First-principles data

formula  space group  case  experiment  theory  remark  result
MgSnS2  P-6m2  -  -  rev-vdW-DF2  -  density 2.937 g/cm³; mean distance to the nearest neighbour 2.508 Å; lattice constant a 4.024 Å; lattice constant c 16.70 Å; mean distance from the Mg site to its 3 nearest neighbours 2.337 Å
MgAl  P2/m  +1% uniaxial deformation along [001], cell otherwise fixed  -  DFT (PBE)  -  density of states within about 0.2 eV of the Fermi level 0.453 states/eV per atom
ordered MoSi0.5Ge1.5  Pm  +3% (001) biaxial strain  -  DFT (r2SCAN)  -  lattice constant a 6.466 Å; lattice constant b 3.531 Å; lattice constant c 8.417 Å; density 7.567 g/cm³; mean distance to the nearest neighbour 2.604 Å; shortest distance from Si to its first shell of neighbours 2.537 Å
ZrGeSi2O8  Pm  -  -  DFT (PBEsol)  -  mean electron mass 0.67 m_e
ordered TiTe1.5S0.5  -  2D form  -  DFT (LDA)  -  calculated band gap 0.00 eV
TaMo3N4  R-3m  P = 12 GPa  -  DFT (r2SCAN)  -  density of states within about 0.2 eV of the Fermi level 0.596 states/eV per atom
α-zirconium monosilicide  -  -  formation enthalpy = -37 kcal/mol (FeB type, 298 K)  vdW-DF-cx  -  energy of formation -1.01 eV/atom
LaYSc2O6  Fm-3m  -  -  DFT (PBE)  doubtful: it includes the strain energy of another functional's geometry  energy of formation -3.19 eV/atom